First-principles data

At the HSE06+BSE level, Ga₂SiGeO₆ (space group P31m, no. 157) (at 12 GPa) shows a refractive index at 589 nm with excitons of 1.920.

In experiments on C (Fd-3m), the refractive index is 2.419 (diamond, 298 K). At the HSE06+BSE level, cubic diamond (C) shows a refractive index at 589 nm with excitons of 2.518.

When MgSiO3 (clinoenstatite) is measured, the refractive index is 1.66 (at 589 nm, single value). According to HSE06+BSE, high-pressure clinoenstatite (MgSiO₃) (space group C2/c, no. 15) has a refractive index at 589 nm with excitons of 1.719.

At the HSE06+BSE level, Al₂InScN₄ (space group P4/mmm, no. 123) shows a refractive index at 589 nm with excitons of 2.710.

According to HSE06+BSE, ZrMgO₃ (space group R3̄c, no. 167) has a refractive index at 589 nm with excitons of 2.085.

At the HSE06+BSE level, ordered Mg₀.₅Zn₀.₅S (space group Pmc2₁, no. 26) (-3.6% uniaxial strain along [010], other dimensions held) shows a refractive index at 589 nm with excitons of 2.396.

At the HSE06+BSE level, Zn₃BeS₄ (space group P4̄3m, no. 215) shows a refractive index at 589 nm with excitons of 2.552.

According to HSE06+BSE, 2H-CuScO₂ (+1.5% shear strain between [11-20] and [1-100]) has a refractive index at 589 nm with excitons of 2.504.

According to HSE06+BSE, NbBiCa₂O₆ (space group C2/m, no. 12) has a refractive index at 589 nm with excitons of 2.627.

At the HSE06+BSE level, CaSnO3 (space group R-3) (-1.5% biaxial strain in the (0001) plane) shows a refractive index at 589 nm with excitons of 1.996.

According to HSE06+BSE, thortveitite-type In₂Si₂O₇ (+0.8% uniaxial strain along [001]) has a refractive index at 589 nm with excitons of 1.893.

In experiments on Kr (solid, Fm-3m) at ambient pressure, the refractive index is 1.367 (at 589 nm, 67 K). According to HSE06+BSE, Kr (space group P63/mmc) (at 8 GPa) has a refractive index at 589 nm with excitons of 1.756.

According to HSE06+BSE, TiHfPb₂O₆ (space group I4/mmm, no. 139) has a refractive index at 589 nm with excitons of 2.684.

According to HSE06+BSE, Hf2SnGeO8 (space group I-4m2) (+1.5% shear strain between [110] and [001]) has a refractive index at 589 nm with excitons of 2.131.

According to G0W0+BSE, Ge2H12B2N2 (space group P21/c) (at 2 GPa) has a refractive index at 589 nm with excitons of 1.950.

At the HSE06+BSE level, SnMg₆O₈ (space group Fm3̄m, no. 225) shows a refractive index at 589 nm with excitons of 1.839.

As measured, unstrained MgAl2O4 (spinel, Fd-3m) has a refractive index of 1.719 (at 589 nm, artificial). At the HSE06+BSE level, MgAl2O4 spinel (space group Fd-3m) (-1.5% biaxial strain in the (110) plane) shows a refractive index at 589 nm with excitons of 1.802.

At the HSE06+BSE level, YSeCl (space group Pmmn, no. 59) (on the lattice of YSCl) shows a refractive index at 589 nm with excitons of 2.486.

In the lab, Xe (solid, Fm-3m) at ambient pressure shows a refractive index of 1.443 (at 546.1 nm, solid at the triple point). According to HSE06+BSE, Xe (space group P6₃/mmc, no. 194) (at 6 GPa) has a refractive index at 589 nm with excitons of 1.956.

According to HSE06+BSE, GaBN₂ (space group P4̄m2, no. 115) (+1% uniaxial strain along [110]) has a refractive index at 589 nm with excitons of 2.392.

As measured, unstrained Li2O (cubic, Fm-3m) has a refractive index of 1.644 (at 589 nm, 298 K). At the HSE06+BSE level, anticotunnite Li₂O (+3% biaxial strain in the (100) plane) shows a refractive index at 589 nm with excitons of 1.877.

According to G0W0+BSE, HfAg₂Cs₂S₄ (space group C222, no. 21) has a refractive index at 589 nm with excitons of 2.235.

At the HSE06+BSE level, Mg₂SrBa₃Si₄O₁₄ (space group Cm, no. 8) (+3% uniaxial strain along [010]) shows a refractive index at 589 nm with excitons of 1.750.

According to G0W0+BSE, Zn₃Al₃Si₂TaO₁₄ (space group P321, no. 150) has a refractive index at 589 nm with excitons of 1.879.

According to G0W0+BSE, Ca2PbO4 (space group I4/mmm) (on the lattice of Ca2ZrO4) has a refractive index at 589 nm with excitons of 2.124.

Experiment gives ZrPbO3 (Pbam) a refractive index of 2.18 (at 589 nm, middle principal value). According to G0W0+BSE, ZrPbO₃ (space group Amm2, no. 38) has a refractive index at 589 nm with excitons of 2.549.

According to HSE06+BSE, GaIn₃Mg₂O₈ (space group R3̄m, no. 166) has a refractive index at 589 nm with excitons of 2.002.

At the HSE06+BSE level, BiScPb₂O₆ (space group Fm3̄m, no. 225) (on the lattice of Ba2ScBiO6) shows a refractive index at 589 nm with excitons of 2.603.

At the G0W0+BSE level, AlBN₂ (space group R3m, no. 160) shows a refractive index at 589 nm with excitons of 2.176.

At the HSE06+BSE level, CdCN₂ (space group R3̄m, no. 166) shows a refractive index at 589 nm with excitons of 2.150.

As measured, CaO (Fm-3m) has a refractive index of 1.837 (lime, cubic, at 589 nm). At the HSE06+BSE level, rock-salt CaO (space group Fm-3m) shows a refractive index at 589 nm with excitons of 1.988.

According to HSE06+BSE, Hf₄Y₃LaO₁₄ (space group R3̄m, no. 166) (-1.5% biaxial strain in the (0001) plane) has a refractive index at 589 nm with excitons of 2.100.